CaAl2S4 (space group I422) by PET-MAD-S 1.6 (machine-learned potential) => frequency of the lowest Γ-point optical mode (negative values denote imaginary frequencies) 77.38 cm⁻¹, mean κ_lat (T = 300 K) 2.750 W m-1 K-1, 300 K lattice thermal conductivity (LTC) transverse to the c axis 1.195 W m-1 K-1, c-axis lattice thermal conductivity at 300 K 5.860 W m-1 K-1, mean κ_lat of the monoisotopic crystal at T = 300 K 2.769 W m-1 K-1
Ga2Al2P3Sb (space group P3m1, No. 156) by GFN1-xTB (tight binding) => frequency of the lowest Γ-point optical mode (negative values denote imaginary frequencies) 25.86 cm⁻¹
NiSbAs (space group Pmn21, No. 31) by PBEsol => frequency of the lowest Γ-point optical mode (negative values denote imaginary frequencies) 94.84 cm⁻¹
KNbO3 (space group P4mm, No. 99), -2% axial strain in the [001] direction by PBEsol => frequency of the lowest Γ-point optical mode (negative values denote imaginary frequencies) -165.6 cm⁻¹, orientationally averaged electronic relative permittivity ε_r,∞ 6.058, mean long-wavelength refractive index 2.461, birefringence n_∥ − n_⊥ relative to the optic axis -0.140 [experiment: unstrained KNbO3 (Amm2): electronic permittivity = 4.69, refractive index = 2.2 (single crystal, at 633 nm); unstrained KNbO3 (orthorhombic, Amm2): size of the birefringence = 0.1323 (single crystal, at 1064 nm)]
SrZrBi2O8 (space group C2/m) by PBEsol (remark: doubtful: it relaxed to a cell whose proportions differ from the given one's by over 8%) => frequency of the lowest Γ-point optical mode (negative values denote imaginary frequencies) 52.46 cm⁻¹
Sn2PtSSe5 (space group P3m1), at 2 GPa by r2SCAN+rVV10 => frequency of the lowest Γ-point optical mode (negative values denote imaginary frequencies) 27.73 cm⁻¹
BaZnO2 (space group Cmcm), +2% biaxial strain in the (010) plane by PBEsol => frequency of the lowest Γ-point optical mode (negative values denote imaginary frequencies) 65.55 cm⁻¹, mean κ_lat (T = 300 K) 3.453 W m-1 K-1, mean κ_lat of the monoisotopic crystal at T = 300 K 3.468 W m-1 K-1
Co2AuSn2 (space group P3m1), at 3 GPa by PET-OMat-S (machine-learned potential) => frequency of the lowest Γ-point optical mode (negative values denote imaginary frequencies) 85.69 cm⁻¹
Hf3Co4Zn (space group R-3m) by MACE-MPA-0 (machine-learned potential) => frequency of the lowest Γ-point optical mode (negative values denote imaginary frequencies) 81.26 cm⁻¹
Ba3PtAu2P3 (space group R32, No. 155) by r2SCAN => frequency of the lowest Γ-point optical mode (negative values denote imaginary frequencies) 63.74 cm⁻¹
InGa3PSb3 (space group Pmm2) by PBEsol => frequency of the lowest Γ-point optical mode (negative values denote imaginary frequencies) 35.75 cm⁻¹
In4AlP3Sb2 (space group Imm2), on the lattice of In4AlAs3Sb2 by PET-OMat-S (machine-learned potential) => frequency of the lowest Γ-point optical mode (negative values denote imaginary frequencies) 39.41 cm⁻¹